Within HSE06 hybrid DFT, O on N's site beside O on N's site in free-standing monolayer h-BN (remark: such values missed their lab check) is found to have a (+2/+1) level relative to the valence band maximum of 0.92 eV, an ε(+2/+1) vs. vacuum of -5.65 eV, a (+1/0) level relative to the valence band maximum of 2.36 eV and an ε(+1/0) vs. vacuum of -4.20 eV. Within r2SCAN meta-GGA, the Ta-Al pair (Ta_{Hf}–Al_{Hf}) in HfZrO4 (HZO) (space group No. 7) (alloy with ordered site occupancies, energetically preferred defect structure taken separately for each charge) (remark: not checked against measurements) is found to have a (+1/0) level relative to the valence band maximum of 0.26 eV, a pressure coefficient of the energy separation from the VBM up to the (+1/0) level of 0 meV/GPa and a d[E_C − ε(+1/0)]/dP of 13 meV/GPa. A defect pair of interstitial C and substitutional vanadium on the Si site in 4H-silicon carbide (ground-state structure at each charge state q) was studied in r2SCAN meta-GGA (remark: not checked against measurements), where its (0/-1) level relative to the valence band maximum equals 1.68 eV, its pressure coefficient of the energy separation from the VBM up to the (0/-1) level equals 0 meV/GPa and its d[E_C − ε(0/-1)]/dP equals 2 meV/GPa. The Sb-Bi pair (Sb_{Si}–Bi_{Si}) in diamond cubic silicon (total magnetization (μB): 1 for q = +1, 0 for q = 0) was studied in DD-r²SCAN (remark: it has rearranged away from the named sites; the pair isn't bound at some charges), where its (+1/0) level relative to the valence band maximum equals 0.88 eV and its (+1/0) level's depth below the conduction band minimum equals 0.26 eV.